Within DFT (r2SCAN), monoclinic LiSrBiS3 (lithium strontium bismuth sulfide) (space group #11) is found to have an absolute value of the nuclear quadrupole coupling constant of strontium of 19.4 MHz, a maximum strontium nuclear quadrupole resonance (NQR) frequency of 3.16 MHz, an EFG Vzz (Bi) of -11.7 ×10²¹ V/m², a Bi quadrupolar asymmetry parameter ηQ of 0.43, an absolute value of the nuclear quadrupole coupling constant of bismuth of 119 MHz and a maximum bismuth nuclear quadrupole resonance (NQR) frequency of 19.5 MHz.

bandylite (BClCuH4O4) was studied in r2SCAN+U, where its absolute value of the nuclear quadrupole coupling constant of hydrogen equals 0.258 MHz, its maximum hydrogen nuclear quadrupole resonance (NQR) frequency equals 0.201 MHz, its EFG Vzz (B) equals -0.065 ×10²¹ V/m², its B quadrupolar asymmetry parameter ηQ equals 0.04, its absolute value of the nuclear quadrupole coupling constant of boron equals 0.064 MHz and its maximum boron nuclear quadrupole resonance (NQR) frequency equals 0.032 MHz.